{"formula": "Sr₂Pt₄GaAl₃", "sg": "P-4m2, No. 115", "case": "neutral vacant Pt site (site 2 of 3), 30-atom supercell, elemental reference states", "xc": "DFT (r2SCAN)", "E_f [eV]": 1.94}
{"formula": "Ba6PdAu2Ag", "sg": "R3", "xc": "vdW-DF2", "density of electronic states g(E) within roughly 0.4 eV on either side of the Fermi level [states/eV per atom]": 0.701}